First-principles data

When the gas-phase ligand-exchange reaction ZrCl₄ + SiF₄ → ZrCl₃F + SiClF₃ is calculated with ωB97X-D3(BJ), the transition-state entropy at 298 K and 1 bar (relative to the separated reactants, singlet path) is -152.3 J/(mol K) and the zero-point contribution to the transition-state enthalpy (relative to the separated reactants, singlet path) is 1.9 kJ/mol.
When a W_Hf-S_O pair in monoclinic HfO₂ (charge +1, spin 1/2, on the O site with 4 Hf at a mean 2.20 Å, about C1 symmetry, nucleus: W with 6 O at 1.86 to 2.37 Å and 1 S at 2.27 Å, part of the defect and with the most spin) is calculated with r2SCAN on HSE06 geometries, the net spin on the atom (in its Voronoi cell) is 0.719 electrons.
We ran PBEsol (partly with r2SCAN force constants) + T-matrix and Boltzmann transport on the oxygen monovacancy (V_O) in zinc indium gallium oxide ZnInGaO₄ [R3m] (ordered model, (3 Ga + 1 Zn)-coordinated O site, neutral, 1e20 defects/cm³) (remark: the same calculation in r2SCAN missed its lab check; the real, disordered material conducts heat much less well; a lower structure may have been missed; this charge state may not be the stable one) and found that its lattice thermal conductivity at 300 K (along c) is 15.5 W/(m K).
We ran HSE06 at r2SCAN's lattice on a Hf_Al-B_Al pair in aluminum nitride AlN (charge +1, C1 symmetry, local vibrational mode: the highest of 2, mainly a stretch of N-B, in a phonon gap) (remark: its lab check passed, but had no case like this) and found that its harmonic wavenumber is 615 cm-1.
We ran RPBE//rev-vdW-DF2 on H₂O* dissociation to OH* + H* on Br/Mo(321) with 7.2 Br atoms/nm² (1.11 nm² cell) (remark: not checked against measurements) and found that its reaction energy (each species adsorbed separately) is -1.01 eV.
When an additional O atom in a-ZrB₂ (in one cell, at the highest saddle of the easiest endless path, with nearby atoms B 1.43, Zr 2.06, Zr 2.08 Å away) is calculated with DFT (r2SCAN) (remark: a learned potential made the glass), the Bader charge of O is -1.54 e, the rough partial volume of O is 13.0 Å³ and the largest displacement of a host atom (one of Zr) is 0.48 Å.
We ran HSE06 on r2SCAN geometries on substitutional Cl on the C site at the Si core of the basal 90° Shockley partial dislocation in SiC [P6₃mc] (4H polytype, Burgers vector 1/3⟨1-100⟩, line along ⟨11-20⟩, glide plane (0001), core structure: glide set, with the single-period reconstruction, one defect per 12.3 Å of line) (remark: not checked against measurements; an electronic state is unsure) and found that its most stable charge state (at the core, Fermi level at mid-gap) is 1 e, its most stable charge state (in the bulk, Fermi level at mid-gap) is 3 e, its transition level above the bulk valence band (+3/+1, at the core) is 1.42 eV, its transition level above the bulk valence band (+3/+2, in the bulk) is 1.85 eV, its transition level above the bulk valence band (+2/+1, in the bulk) is 2.23 eV and its transition level above the bulk valence band (+1/0, in the bulk) is 2.52 eV.
We ran DFT (r2SCAN) on a Beᵢ-B_Ga pair in gallium nitride GaN (charge +2, Cs symmetry, local vibrational mode: the 13th highest of 13, mostly of atoms other than the defect's B and Be, in a phonon gap) and found that its share of the mode's kinetic energy (on an N 1.80 Å from the defect's Be) is 0.03, its share of the mode's kinetic energy (on a Ga 2.45 Å from the defect's Be) is 0.03 and its share of the mode's kinetic energy (on a Ga 2.29 Å from the defect's Be) is 0.03.